Compound & Space group & Functional & Lattice thermal conductivity along a at 300 K by the Boltzmann equation in r2SCAN [W/(m K)] & Lattice thermal conductivity along b at 300 K by the Boltzmann equation in r2SCAN [W/(m K)] & Lattice thermal conductivity along c at 300 K by the Boltzmann equation in r2SCAN [W/(m K)] & Free path beyond which half of the heat is carried at 300 K by the Boltzmann equation in r2SCAN [nm] & Mean lattice thermal conductivity with one isotope of each element at 300 K by the Boltzmann equation in r2SCAN [W/(m K)] & Share of the heat-carrying phonons' scattering that is by four-phonon collisions at 300 K by the Boltzmann equation in r2SCAN [%] \\
\hline
monoclinic SrBiO$_{3}$ & - & r2SCAN meta-GGA & 1.95 & 1.83 & 1.92 & 16.3 & 1.90 & 16.2 \\
orthorhombic Y$_{3}$GaS$_{6}$ & Cmc2$_{1}$ & r²SCAN+rVV10 & 4.44 & 3.24 & 4.52 & 61.0 & 4.08 & 4.2 \\